{"formula": "nickel monosilicide", "sg": "Pnma", "case": "MnP-type, b < a < c, (001)[010] shear, all other stress components relaxed", "xc": "RPBE", "remark": "not well converged with the k-mesh, so an early peak may not be real", "Cauchy shear stress at 1.4% shear strain [GPa]": 1.43, "Cauchy shear stress at 3.5% shear strain [GPa]": 3.48, "Cauchy shear stress at 7% shear strain [GPa]": 6.24, "Cauchy shear stress at 8.8% shear strain [GPa]": 7.06, "Cauchy shear stress at 9.6% shear strain [GPa]": 7.18, "Cauchy shear stress at 10.1% shear strain [GPa]": 6.90}
{"formula": "polar orthorhombic (Pca21) ZrO2 with Sr on 3.12% of the cation sites and compensating vacancies on 1.56% of the O sites", "case": "(111) film at +3% biaxial strain, one quasi-random Zr31SrO63 cell, single domain, axis 1 the long one and 3 along the polarization as counted from fluorite", "xc": "r2SCAN+rVV10", "remark": "not checked against measurements", "elastic constant C44 [GPa]": 59, "elastic constant C55 [GPa]": 26, "elastic constant C66 [GPa]": 62}
{"formula": "the reaction CH3CHCH2* → CH3CHCH* + H* on Ir(111)", "xc": "harmonic transition-state theory on r2SCAN+rVV10//rev-vdW-DF2", "remark": "the same calculation in rev-vdW-DF2 missed its lab check on barriers", "lg(k_fwd/s⁻¹) at 200 °C": 12.0, "lg(k_fwd/s⁻¹) at 300 °C": 12.1, "lg(k_fwd/s⁻¹) at 400 °C": 12.2, "log10 of the reverse rate coefficient in s⁻¹ per surface site at 300 °C, for unit coverages of the reacting species": 8.5, "reactive sticking coefficient at 300 °C (log10)": 0.0}
{"formula": "amorphous InGaZnO4 with an areal OH density of 6.9 groups/nm²", "case": "reaction O-Zr(NEtMe)3* + H2O → O-Zr(NEtMe)2(OH)* + HNEtMe (co-reactant's ligand exchange; following O-H* + Zr(NEtMe)4 → O-Zr(NEtMe)3* + HNEtMe; the grafted Zr is bonded to one O and one OH of the surface), surface supercell of 1.16 nm²", "xc": "RPBE//r2SCAN+rVV10", "remark": "r2SCAN+rVV10 missed its lab check on barriers; a barrierless path may exist; a lower path may exist; one patch of a glass that a learned potential made", "transition-state energy relative to the adsorbed state [eV]": 0.24, "apparent activation energy (TS relative to the separated reactants) [eV]": 0.78, "reverse activation energy from the adsorbed products [eV]": 1.33, "Ea,overall incl. desorption (largest energy increase from any state to a later one) [eV]": 0.78}
{"formula": "one F atom on free-standing graphene with a six-atom hole (one ring) whose 6 rim atoms each carry one H", "xc": "RPBE-D3(0) on r2SCAN+rVV10 geometries", "remark": "barely checked against measurements", "adsorption energy E_ads at the most favourable site (referenced to the free atom, positive means bound) [eV]": 2.70, "energy relative to ½ F2 (at its deepest site) [eV]": -1.73}
{"formula": "surface reaction Al(N(CH3)2)Br2(ads) → AlBr2(ads) + N(CH3)2(ads) on Al-terminated γ-TiAl(110)", "xc": "optB88-vdW//rev-vdW-DF2", "remark": "the same calculation in rev-vdW-DF2 missed its lab check", "activation energy from the adsorbed reactant [eV]": 0.86, "transition-state level on the energy profile, with the gas-phase reactant as zero [eV]": -1.67}
{"formula": "reaction cyclo[CH2CH2CH2CH2CH]* → cyclo[CH2CH2CH2CHCH]* + H* on Si-terminated ZrSi2(021) (axes c < a < b)", "xc": "r2SCAN+rVV10//rev-vdW-DF2", "remark": "not checked against measurements", "reaction energy relative to isolated adsorbed species, without coadsorbate interactions [eV]": 0.00}
{"formula": "N_O defect in a-In-Ga-Zn-O with a cation ratio of In:Ga:Zn = 10:1:1", "case": "O site originally coordinated by three In atoms at 2.01, 2.12 and 2.14 Å", "xc": "DD-PBE0", "remark": "a learned potential made the glass; not checked against measurements, and a related check on crystals missed; a single hole may be bound too weakly; one site in one model", "effective U of the defect [eV]": 0.21}
{"formula": "Cl-covered Ag(111) at a coverage of 10.4 Cl atoms/nm², starting from the clean surface", "case": "removal of one surface atom as Ag(g), cell area 0.86 nm²", "xc": "r2SCAN+rVV10", "remark": "not checked against measurements; a rebuilt layer, which a real surface needn't reach; an upper bound", "ΔE_removal at the most favorable site found, with any ligands drawn from the surface [eV]": 3.31}
{"formula": "c-C5H6/RhAl(110) (Al/Rh-terminated)", "xc": "rev-vdW-DF2", "minimum adsorbate–surface C–Rh distance [Å]": 2.25, "longest C-C bond length in the adsorbate [Å]": 1.52}
{"formula": "amorphous In-Ga-Zn oxide (In:Ga:Zn = 1:1:2)", "case": "O atom (bonded to 2 In and 2 Zn; 3.07 Å from the defect) at an O vacancy holding one H (charge +1; as H on metal; the missing O was bonded to 2 In and 2 Zn; nearest metals Zn at 1.9 Å, In at 2.1 Å, In at 2.5 Å, Zn at 3.0 Å and Ga at 3.4 Å)", "xc": "DFT (r2SCAN)", "remark": "such values missed their lab check; a learned potential made the glass", "¹⁷O QCC (C_Q) [MHz]": -2.29, "quadrupole asymmetry parameter η": 0.57}
{"formula": "β-Si3N4(10-10) with 4.5 NH2 and 4.5 NH per nm²", "case": "etch step (*N)2SiF2 + HF(g) + NH3(g) → (*N)SiF3 + *NH + NH3(g) (HF breaking the Si-N back bond, with NH3 as the proton's relay; once the site has reacted with 1 HF), 1.32 nm² cell", "xc": "ωB97M-V//r2SCAN+rVV10 with a CCSD(T) cluster correction", "remark": "r2SCAN+rVV10 missed its lab check on barriers; a higher saddle may lie on the way; a lower path may exist; the saddle covers only part of the step", "ΔE‡ relative to the adsorbed state [eV]": 1.13, "energy of the transition state relative to the isolated reactants [eV]": -0.10, "reverse activation energy from the adsorbed products [eV]": 1.22}
{"formula": "zb-AlN:Ca,Ti with Ca on 12.5% and Ti on 12.5% of cation sites", "case": "0 GPa, Al36Ca6Ti6N48 quasirandom supercell, single configuration", "xc": "DFT (r2SCAN)", "remark": "not checked against measurements", "lattice parameter a [Å]": 4.504}
{"formula": "hexafluoroacetylacetone (enol) adsorbed on bare RuAl(110)", "case": "coverage 1.00 per nm², intact", "xc": "rev-vdW-DF2", "remark": "the same calculation in r2SCAN+rVV10 missed its lab check", "ΔE_ads (negative means binding) [eV]": -2.21}
{"formula": "initially clean α-Al2O3(0001) surface after adsorption of 10.2 HBr molecules per nm²", "case": "cell area 1.37 nm²", "xc": "r2SCAN+rVV10", "remark": "a rebuilt layer, which a real surface needn't reach", "modification-induced vacuum level shift, measured against the potential deep inside the slab [eV]": 2.71}
{"formula": "pentatitanium trisilicide", "sg": "P63/mcm", "case": "vacancy-mediated migration of Al, substituting for Ti, as a complex with a vacant Ti site", "xc": "DFT (r2SCAN)", "m_Al, lowest-energy state [μ_B]": 0.01, "ΔV_rel (ground state) [Å3]": -7.8, "shortest Al-Si distance in the lowest-energy state [Å]": 2.55, "shortest Al-Ti distance in the lowest-energy state [Å]": 2.74}
{"formula": "AlEt3 adsorbed on α-quartz SiO2(0001) with 9.7 geminal silanols per nm²", "case": "molecularly adsorbed at 0.70 per nm²", "xc": "r2SCAN+rVV10", "remark": "this method missed its lab check; counts from the monomer, though the vapour can be largely dimers", "ΔE_ads (negative means binding) [eV]": -1.23}
{"formula": "gas-phase reaction Hf(CH3O)(MeCp)2(CH3) + HOSiH2OSiH2OH → Hf(OSiH2OSiH2OH)(CH3O)(MeCp)2 + CH4", "case": "second reactant: a molecular model of a pair of neighbouring silanols; surface modeled: silica", "xc": "ωB97M-V//ωB97X-D3(BJ)", "transmission coefficient κ (Eckart tunneling, highest TS, 100 °C)": 1.1, "transmission coefficient κ (Eckart tunneling, highest TS, 200 °C)": 1, "transmission coefficient κ (Eckart tunneling, highest TS, 300 °C)": 1, "transmission coefficient κ (Eckart tunneling, highest TS, 400 °C)": 1}
{"formula": "clean Al(111) surface", "case": "O atom (bonded to C, and to Al of the surface) of intact adsorbed acetic acid, surface coverage 0.91 nm⁻²", "xc": "r2SCAN ΔSCF on r2SCAN+rVV10 geometries", "remark": "its lab check passed, but had no case like this", "binding energy of the O 1s photoemission line (zero at the Fermi level, calibrated using one measured line) [eV]": 531.06}
{"formula": "HF-mediated Ge–Si bond scission in the SiGe model cluster GeF3-SiH3 in water", "case": "3 added explicit waters, c(etchant) = 1 mol/L, along the associative path", "xc": "r2SCAN-D4/SMD//B3LYP-D4", "remark": "this method missed its lab check", "Gibbs energy change ΔG for forming the prereaction complex from the separated reactants at 25 °C [kJ/mol]": 13.9, "G_rel of the Ge–F bond-forming, H-transfer transition state TS1 (25 °C, zero at separated reactants) [kJ/mol]": 12.7, "ΔG(INT) vs. separated reactants (adduct, 25 °C) [kJ/mol]": -0.8, "Gibbs energy of the second transition state relative to the separated reactants (Ge-O forms, Ge-Si breaks and H transfer, 25 °C) [kJ/mol]": 150.1, "relative free energy of the product complex (PC) at 25 °C, with the sum of the isolated reactants set to zero [kJ/mol]": -25.4}
{"formula": "B3 aluminum monophosphide", "case": "interstitial O, charge state -2", "xc": "hybrid DFT (HSE06)", "separation between the oxygen atom and each of its 4 nearest aluminum atoms [Å]": 1.96, "harmonic oxygen–aluminum stretch constant for the 4 closest aluminum atoms [eV/Å²]": 2.1, "separation between the oxygen atom and each of its 6 nearest phosphorus atoms [Å]": 2.88, "harmonic oxygen–phosphorus stretch constant for the 6 closest phosphorus atoms [eV/Å²]": 3.0}
{"formula": "single gas-phase pair of neutral Kr and Cd atoms", "case": "lowest state identified, atoms colliding head-on, vs. initial relative kinetic energy", "xc": "scalar-relativistic LDA", "remark": "not checked against measurements", "classical turning point at 1 eV [Å]": 2.431, "classical turning point at 3 eV [Å]": 2.113, "classical turning point at 10 eV [Å]": 1.767, "classical turning point at 30 eV [Å]": 1.468, "classical turning point at 100 eV [Å]": 1.160, "classical turning point at 300 eV [Å]": 0.915}
{"formula": "Si-doped m-Hf0.5Zr0.5O2 (P21/c), 6.25 cat% Si", "case": "in-plane cell vectors of the polar phase's (111) plane scaled by +1% biaxial strain, own orientation of lowest energy, one special quasi-random Hf15Zr15Si2O64 cell", "xc": "DFT (r2SCAN)", "remark": "not checked against measurements; the monoclinic phase is strongly distorted", "orientationally averaged static dielectric constant, clamped cell": 26.4, "strain-clamped static permittivity along the film normal, long axis at ~55° and twofold axis at ~55° to the normal, normal within its acute angle": 22.8, "mean optical dielectric constant": 4.61, "smallest principal static relative permittivity, strain-clamped": 18.3, "intermediate principal component of the static permittivity tensor (clamped)": 25.9, "greatest principal value of the static relative permittivity tensor at zero strain change": 35.1}
{"formula": "a free-standing (001) film of 6 cation layers cut from antipolar orthorhombic (Pbca) HfO2", "case": "indexed on a 10.0 × 5.2 × 5.0 Å cell, with 2 HF taken up on each face per 52 Å² cell", "xc": "r2SCAN+rVV10", "remark": "not checked against measurements", "bulk-referenced out-of-plane strain between cation planes 1 and 2 (labeled from the surface, two-face average) [%]": -9.5, "bulk-referenced out-of-plane strain between cation planes 2 and 3 (labeled from the surface, two-face average) [%]": 2.4, "bulk-referenced out-of-plane strain between cation planes 3 and 4 (labeled from the surface, two-face average) [%]": 0.3}